DFT results

## 4H-SiC, Br_C center, 4H host, defect with net charge +3 on the hexagonal carbon lattice site
r2SCAN results
d(Br–Si) for the 3 closest Si atoms: 2.33 angstrom
Br–Si bond-stretching force constant (3 nearest Si neighbours): 5.5 eV/Å²
d(Br–Si) for the 4th nearest Si atom: 2.35 angstrom
Br–Si stretching force constant for the 4th nearest Si atom: 5.1 eV/Å²